Computed values

Formula & Case & Method & Remark & Surface segregation energy from a substitutional site in bulk Ru, solute at its most stable site on either fracture surface (negative if bound) [eV] \\
\hline
hcp Ru Σ13 (31-40)[0001] symmetric tilt grain boundary containing In & one segregated atom for every 0.83 nm² of boundary & r²SCAN & not checked against measurements; the host has moments that may be an artifact & -2.94 \\